Simulation summary

With r²SCAN, we obtain for AlB2-type BaGa2 an electrical resistivity due to phonon scattering at 300 K along the least resistive direction of 64.76 μΩ cm.
With r²SCAN, we obtain for ordered Mg0.4Zn0.6Pt (space group Cmmm) an electrical resistivity due to phonon scattering at 300 K along the least resistive direction of 3.04 μΩ cm, a ρ_max/ρ_min over crystal directions of 1.65, an electrical resistivity due to phonon scattering at 77 K, calculated with Ziman's formula and the r2SCAN functional of 0.77 μΩ cm, a r2SCAN phonon-limited TCR at 300 K of 0.353 % per K, a Drude momentum relaxation time at T = 300 K calculated with r²SCAN of 26.1 fs and an unscreened plasma frequency ωp from the r²SCAN functional of 6.76 eV.